Calculated properties

compound	case	functional	remark	depth of the valence band maximum below the vacuum level of the face near the dopants [eV]	ionization potential on the side away from the dopants [eV]	surface electron affinity on the side of the slab closer to the dopants [eV]	electron affinity (E_vac − EC), far face [eV]	calculated band gap Eg (counting any surface states) [eV]
unsupported (001) nanosheet comprising 6 cationic layers of m-ZrO2 (P21/c)	2×1 supercell, non-passivated, 2 Sc_Zr and 1 V_O in each 54 Å² cell, dopants placed in the outermost cation layer	one-shot HSE06 on r2SCAN+rVV10 orbitals and geometries	not checked against measurements; the k-mesh can miss a band edge	8.12	8.85	2.66	3.40	5.46